DFT results

We ran PET-MAD-S 1.6 (machine-learned potential) on InPtBaGe2 (I4mm, No. 107) and found that its B_0 is 77 GPa.
When InTlNb6 (Pm-3, No. 200) (periodic 1/1 multilayer) is calculated with SevenNet-0 (machine-learned potential), the B_0 is 156 GPa.
We ran Stillinger-Weber (force field) on Zn4S2TeSe (P2221, No. 17) (periodic 2/2 multilayer) and found that its B_0 is 84 GPa.
When Mn3Fe3Co2 (P21/m) (2 + 2 superlattice) is calculated with MEAM (force field), the B_0 is 173 GPa.
When PtAlIn (P4/nmm) (1 + 1 superlattice) is calculated with DFT-r2SCAN, the B_0 is 123 GPa.
We ran PET-OMat-S (machine-learned potential) on Rh2IrCoMo2Ta2 (Pmmm, No. 47) (periodic 1/1 multilayer) and found that its B_0 is 247 GPa.
We ran MACE-MPA-0 (machine-learned potential) on Sr2Ca2NiCo3 (Pmm2) (1 + 1 superlattice) and found that its B_0 is 36 GPa.
When Au2Cu2Cd2Pd (Pmm2, No. 25) (periodic 1/1 multilayer) is calculated with PET-MAD-S 1.6 (machine-learned potential), the B_0 is 101 GPa.